Computed values

Compound, Symmetry, Case, Functional, Remark, ΔE_f [eV]
rhombohedral Sr4AuN2I, No. 166, "neutral vacant Au site (VAu), 32-site supercell, all Δμ = 0 relative to the elemental phases", BEEF-vdW, doubtful: it includes the strain energy of another functional's geometry, 1.1